Q: What does r2SCAN meta-GGA give for Cd at the (10-12)[1-210] symmetric tilt grain boundary of hcp Ti (most stable site, solute coverage of 1 atom per 0.81 nm²) (remark: the host has moments that may be an artifact)?
A: The shortest Cd-Ti distance from the solute is 2.85 Å, the Hirshfeld-projected local moment on the Cd impurity atom is 0.00 μ_B and the Voronoi cell volume of the Cd solute is 18.1 Å3.